DFT results

Formula & Symmetry & Case & Method & Remark & Result \\
\hline
LiIr3 & Imm2 & averaged over orientations, single crystal with fully diffuse surfaces & PBEsol + a Boltzmann size-effect model & not checked against measurements; its bulk resistivity comes from a calculation that missed its lab check & line resistivity at 295 K (5 nm CD, aspect ratio 1) 34.3 μΩ-cm; line resistivity at 295 K (10 nm CD, aspect ratio 1) 25.4 μΩ-cm; line resistivity at 295 K (20 nm CD, aspect ratio 1) 21.0 μΩ-cm; line resistivity at 295 K (50 nm CD, aspect ratio 1) 18.5 μΩ-cm \\
orthorhombic Nb$_{5}$B$_{6}$ (niobium boride) & Cmmm, #65 & (101) top surface, in-plane current perpendicular to [10$\bar{1}$], single crystal, fully diffuse surfaces, setting with a < b & r2SCAN + a Boltzmann size-effect model & not checked against measurements; its bulk resistivity comes from a calculation that missed its lab check & line resistivity at 295 K (5 nm CD, aspect ratio 1) 33.0 μΩ-cm; line resistivity at 295 K (10 nm CD, aspect ratio 1) 22.6 μΩ-cm; line resistivity at 295 K (20 nm CD, aspect ratio 1) 17.2 μΩ-cm \\
monoclinic cobalt monogermanide & C2/m, #12 & (011) single crystal, in-plane transport perpendicular to [01$\bar{1}$], fully diffuse surface scattering (p = 0) & r2SCAN + a Boltzmann size-effect model & not checked against measurements; its bulk resistivity comes from a calculation that missed its lab check & line resistivity at 295 K (5 nm CD, aspect ratio 1) 144 μΩ-cm; line resistivity at 295 K (10 nm CD, aspect ratio 1) 95.8 μΩ-cm; line resistivity at 295 K (20 nm CD, aspect ratio 1) 71.8 μΩ-cm \\
hexagonal TiRuP (titanium ruthenium phosphide) & P$\bar{6}$2m, #189 & (10$\bar{1}$0) single crystal, in-plane transport perpendicular to [0001], fully diffuse surface scattering (p = 0) & RPBE + a Boltzmann size-effect model & not checked against measurements; its bulk resistivity comes from a calculation that missed its lab check; the phonons aren't converged; the lattice has imaginary phonons at 295 K in one or more functionals; the mean free path is too short for Boltzmann transport to be reliable & line resistivity at 295 K (5 nm CD, aspect ratio 1) 863 μΩ-cm; line resistivity at 295 K (10 nm CD, aspect ratio 1) 831 μΩ-cm; line resistivity at 295 K (20 nm CD, aspect ratio 1) 815 μΩ-cm \\
CaAu2 & Imma & (001) top surface, current in that plane and perpendicular to [100], single crystal with fully diffuse surfaces & r2SCAN + a Boltzmann size-effect model & not checked against measurements; its bulk resistivity comes from a calculation that missed its lab check & line resistivity at 295 K (5 nm CD, aspect ratio 1) 50.5 μΩ-cm; line resistivity at 295 K (10 nm CD, aspect ratio 1) 34.0 μΩ-cm; line resistivity at 295 K (20 nm CD, aspect ratio 1) 25.5 μΩ-cm \\